Calculated properties

HSE06 ΔSCF on r2SCAN+rVV10 geometries predicts that an N atom (bonded to 2 C and Al; accepting an H bond from N; one of 3 alike) of intact adsorbed Al(NMe2)3 on β-Si3N4(0001) (6.0 NH2/nm², 6.0 NH/nm²) (surface coverage 0.67 nm⁻²) (remark: its lab check passed, but had no case like this) has a N 1s binding energy (referenced to the vacuum level of the adsorbate-free surface, calibrated to one measured line) of 401.22 eV and a N 1s binding energy shift relative to the substrate peak of 0.78 eV. PBEsol ΔSCF on r2SCAN+rVV10 geometries predicts that an N atom (in C6H17N2OZr; bonded to 2 C and Zr; one of 2 alike) of the adsorbed product of the step O-Zr(NEtMe)3* + H2O → O-Zr(NEtMe)2(OH)* + HNEtMe (earlier: Zr(NEtMe)4 binds at O-H and loses NEtMe as HNEtMe) on α-cristobalite SiO2 (101) with silanol number α_OH = 4.9 nm⁻² (single silanols) (surface coverage 0.61 nm⁻²) (remark: its lab check passed, but had no case like this; the product may have lower forms) has a N 1s binding energy (referenced to the vacuum level of the adsorbate-free surface, calibrated to one measured line) of 402.92 eV.